Computed values

r²SCAN+rVV10 predicts that Ti₂ZrSSe₅ in P3m1 (lattice fixed to that of ZrSn₂SSe₅) has a mean distance to the nearest neighbour of 2.616 Å and a mean distance from the Ti site to its 6 nearest neighbours of 2.612 Å. DFT-r2SCAN predicts that PdPtNi₂V₂ in Pmm2 (-1.5% biaxial strain in (100), no Poisson relaxation) has a mean distance to the nearest neighbour of 2.538 Å, a shortest distance from Pd to its first shell of neighbours of 2.562 Å and a longest distance from Pd to its first shell of neighbours of 2.666 Å. DFT-r2SCAN predicts that Cu₂ThK₂S₄ in C2/m (+1.5% biaxial strain in (100), no Poisson relaxation) has a mean distance to the nearest neighbour of 2.599 Å, a shortest distance from K to its first shell of neighbours of 3.210 Å and a longest distance from K to its first shell of neighbours of 3.773 Å. DFT-r2SCAN predicts that In3AlP3As in Amm2 (+2.4% biaxial strain in the (010) plane, other dimensions held) has a mean distance to the nearest neighbour of 2.506 Å, a shortest distance from Al to its first shell of neighbours of 2.419 Å and a longest distance from Al to its first shell of neighbours of 2.546 Å. DFT-PBEsol gives MnS in Cmc2₁ (lattice fixed to that of MnSe) a mean distance to the nearest neighbour of 2.442 Å and a mean distance from the S site to its 4 nearest neighbours of 2.466 Å. DFT-r2SCAN gives alpha-Bi₂O₃ (+1.6% biaxial strain in (001), no Poisson relaxation) a mean distance to the nearest neighbour of 2.146 Å, a shortest distance from Bi to its first shell of neighbours of 2.120 Å and a longest distance from Bi to its first shell of neighbours of 2.855 Å. DFT-r2SCAN predicts that Hf₂CB in I4₁/amd (lattice fixed to that of Hf₂CN) has a mean distance to the nearest neighbour of 2.248 Å and a mean distance from the B site to its 6 nearest neighbours of 2.316 Å. DFT-r2SCAN predicts that paraelectric Al₂BaO₄ (applied [11̄00]–[0001] shear of +1.8%) has a mean distance to the nearest neighbour of 1.899 Å, a shortest distance from Ba to its first shell of neighbours of 2.812 Å and a longest distance from Ba to its first shell of neighbours of 3.097 Å. DFT-r2SCAN predicts that Hg₂Au₂YMg in P3̄m1 (lattice fixed to that of MgYAu₂Zn₂) has a mean distance to the nearest neighbour of 2.729 Å and a mean distance from the Hg site to its 10 nearest neighbours of 2.939 Å. DFT-r2SCAN gives MgSrGe in Pnma (lattice fixed to that of SrMgSi) a mean distance to the nearest neighbour of 2.939 Å and a mean distance from the Ge site to its 9 nearest neighbours of 3.099 Å. DFT-r2SCAN gives ZnTe in F-43m (+3% shear strain between [001] and [110]) a mean distance to the nearest neighbour of 2.634 Å, a shortest distance from Zn to its first shell of neighbours of 2.634 Å and a longest distance from Zn to its first shell of neighbours of 2.661 Å. DFT-r2SCAN predicts that Mn₃Si in Pm3̄m (lattice fixed to that of Mn₃Ge) has a mean distance to the nearest neighbour of 2.675 Å and a mean distance from the Si site to its 12 nearest neighbours of 2.675 Å.